DFT results

crystal, space group, theory, remark, calculated band gap [eV]
BaNdCo2O5, Pmmm, r²SCAN, 4f levels left out, 0.0
Al₂GeTe, #122, HSE06+D3, -, 1.6
NTaTi, #31, r²SCAN, -, 0.0
Bi₇CuO₃₂V₈, #1, HSE06, -, 0.9
AsLiSr, #62, an optimally tuned hybrid with spin-orbit coupling, -, 1.9
BaPtSn, #198, r²SCAN, -, 0.0
O₄₈Pb₁₆PtTi₃Zr₁₂, #1, HSE06, -, 3.8
Sc4Pt2GeAs, Pm, r²SCAN, -, 0.0
BeCd₃Te₄, #215, evGW0, -, 2.5
FP₅Sr₈, #82, HSE06, -, 1.7
BiBr₅Ca₄, #65, HSE06, -, 2.3
Ti4GeN3, P63/mmc, r2SCAN+rVV10, -, 0.0
Ag₂O₄SiZn, #7, DD-RSH-CAM with spin-orbit coupling, -, 3.6
C₄N₆, #64, HSE06, -, 3.1
GeMg₂N₄Sn, #31, HSE06, -, 2.8
FeTi2O5, Cmcm, r²SCAN, -, 0.5